Task: estimate the r²SCAN result for a Ga atom (with a share of the trapped electrons; neighbours O at 1.85, 1.93 and 2.02 Å; nearest metal Ga at 2.47 Å; 1.75 Å from the defect) at an O vacancy holding one H (charge -1; as H on metal; the missing O was bonded to 2 Ga; nearest metals Ga at 1.4 Å, Ga at 1.7 Å, Ga at 2.6 Å, In at 2.9 Å and In at 3.5 Å) in amorphous indium gallium oxide with an atomic In:Ga ratio of 1:2 (remark: such values missed their lab check; a learned potential made the glass; metals trap two of the electrons, and in HSE06 such forms are almost never as stable as charge +1; the sign means little, as η is near 1).
Answer: ⁷¹Ga QCC (C_Q) -29.8 MHz and quadrupole asymmetry parameter η 0.93

Task: estimate the r²SCAN result for a Ga atom (bonded to 4 O; 3.44 Å from the defect) at interstitial H (charge -1; as a hydroxyl; nearest metals Zn at 2.2 Å, Ga at 2.6 Å, Ga at 2.7 Å, Ga at 2.8 Å and Ga at 2.9 Å) in amorphous gallium zinc oxide with an atomic Ga:Zn ratio of 5:1 (remark: such values missed their lab check; a learned potential made the glass; metals trap two of the electrons; includes a lasting rearrangement of the glass).
Answer: ⁷¹Ga QCC (C_Q) 19.8 MHz and quadrupole asymmetry parameter η 0.60

Task: estimate the LAK on r2SCAN geometries result for a Ga atom (bonded to 4 O at 1.83 to 1.89 Å) (the higher in coupling of 2 such) in amorphous gallium zinc oxide with an atomic Ga:Zn ratio of 2:1 (pristine structure from quench run 6) (remark: such values missed their lab check; a learned potential made the glass).
Answer: ⁷¹Ga QCC (C_Q) 12.0 MHz

Q: What does r²SCAN give for a Ga atom (bonded to 4 O; to 5 O without the defect; 2.08 Å from the defect) at an O vacancy with one H 3.2 Å away (charge -1; as H on metal; the missing O was bonded to 3 Ga; the metals nearest to the vacant site are Ga at 1.6 Å, In at 1.8 Å, Ga at 2.1 Å, Ga at 3.1 Å and Ga at 3.4 Å) in amorphous indium gallium oxide with an atomic In:Ga ratio of 1:5 (remark: such values missed their lab check; a learned potential made the glass; metals trap two of the electrons, and in HSE06 such forms are almost never as stable as charge +1)?
A: The ⁷¹Ga QCC (C_Q) is -13.8 MHz and the quadrupole asymmetry parameter η is 0.67.

Task: estimate the LAK on r2SCAN geometries result for a Ga atom (bonded to 5 O; 3.74 Å from the defect) at an O vacancy with one H 2.1 Å away (charge -1; as H on metal; the missing O was bonded to 1 In and 2 Ga; the metals nearest to the vacant site are Ga at 1.6 Å, Ga at 1.6 Å, In at 2.3 Å, Ga at 3.5 Å and Ga at 3.8 Å) in amorphous 2:3:1 indium-gallium-zinc oxide (remark: such values missed their lab check; a learned potential made the glass; metals trap two of the electrons, and in HSE06 such forms are almost never as stable as charge +1).
Answer: ⁷¹Ga QCC (C_Q) -10.7 MHz

Q: What does LAK on r2SCAN geometries give for a Ga atom (bonded to 5 O; to 4 O without the defect; 3.76 Å from the defect) at an O vacancy holding two H (charge 0; as two H on metals; the missing O was bonded to 2 Ga and 1 Zn; nearest metals Ga at 1.8 Å, Ga at 2.4 Å, Zn at 2.6 Å, Ga at 3.0 Å and Ga at 3.6 Å) in amorphous In-Ga-Zn oxide (In:Ga:Zn = 1:4:1) (remark: such values missed their lab check; a learned potential made the glass; includes a lasting rearrangement of the glass)?
A: The ⁷¹Ga QCC (C_Q) is -8.3 MHz.

Q: What does HSE06 on r2SCAN geometries give for a Ga atom (bonded to 4 O; 3.28 Å from the defect) at an O vacancy with one H 2.5 Å away (charge -1; as H on metal; the missing O was bonded to 3 Ga; the metals nearest to the vacant site are Ga at 1.1 Å, Ga at 1.6 Å, Ga at 2.5 Å, Ga at 3.1 Å and Ga at 3.4 Å) in amorphous form of Ga2O3 (remark: such values missed their lab check; a learned potential made the glass; metals trap two of the electrons)?
A: The ⁷¹Ga QCC (C_Q) is 23.8 MHz.

Task: estimate the HSE06 on r2SCAN geometries result for a Ga atom (neighbours O at 1.83, 1.85, 1.87 and 1.92 Å; nearest metal Ga at 3.13 Å; 2.21 Å from the defect) at interstitial H (charge +1; as a hydroxyl; nearest metals Ga at 2.2 Å, Ga at 2.4 Å, Zn at 2.5 Å, Zn at 2.7 Å and Zn at 2.9 Å) in amorphous gallium zinc oxide with an atomic Ga:Zn ratio of 1:2 (remark: such values missed their lab check; a learned potential made the glass).
Answer: ⁷¹Ga QCC (C_Q) 17.9 MHz and quadrupole asymmetry parameter η 0.60

Task: estimate the HSE06 on r2SCAN geometries result for a Ga atom (neighbours O at 1.85, 1.87, 1.88 and 2.24 Å; H at 1.71 Å; nearest metal In at 3.02 Å; 1.71 Å from the defect) at an O vacancy holding two H (charge 0; as two H on metals; the missing O was bonded to 1 In and 2 Ga; nearest metals Ga at 2.1 Å, In at 2.1 Å, Ga at 2.4 Å, Ga at 3.2 Å and In at 3.7 Å) in amorphous In-Ga-Zn oxide (In:Ga:Zn = 3:2:1) (remark: such values missed their lab check; a learned potential made the glass).
Answer: ⁷¹Ga QCC (C_Q) -5.6 MHz and quadrupole asymmetry parameter η 0.67

Task: estimate the LAK on r2SCAN geometries result for a Ga atom (bonded to 4 O; 2.98 Å from the defect) at an O vacancy (charge 0; the missing O was bonded to 2 Ga and 1 Zn; nearest metals Zn at 1.4 Å, Ga at 1.7 Å, Ga at 3.0 Å, Ga at 3.1 Å and Ga at 3.4 Å) in amorphous gallium zinc oxide with an atomic Ga:Zn ratio of 1:1 (remark: such values missed their lab check; a learned potential made the glass; the sign means little, as η is near 1).
Answer: ⁷¹Ga QCC (C_Q) 14.2 MHz